DFT results

DFT-r2SCAN predicts that Ba4Mo3TcO12 (space group Im-3m, no. 229) has a B_0 of 184 GPa.
DFT-r2SCAN predicts that Ga4As3P (space group P-43m, no. 215) has a B_0 of 76 GPa.
DFT-r2SCAN gives BeCN2 (space group Pbcm, no. 57) a calculated band gap of 1.95 eV.
DFT-r2SCAN predicts that LaVAl2 (space group Cmcm, no. 63) has a formation energy of -0.26 eV per atom.